gaseous SiMe2(NMe2), name: (dimethylamido)dimethylsilicon / G0W0@ωB97X-D3(BJ)//ωB97X-D3(BJ) (remark: not checked against measurements) / BE of occupied level 7 (levels counted from the highest, degeneracies grouped) 13.1 eV / BE of occupied level 8 (levels counted from the highest, degeneracies grouped) 13.9 eV / BE of occupied level 9 (levels counted from the highest, degeneracies grouped) 14.2 eV / BE of occupied level 10 (levels counted from the highest, degeneracies grouped) 14.8 eV / BE of occupied level 11 (levels counted from the highest, degeneracies grouped) 15.3 eV / BE of occupied level 12 (levels counted from the highest, degeneracies grouped) 15.6 eV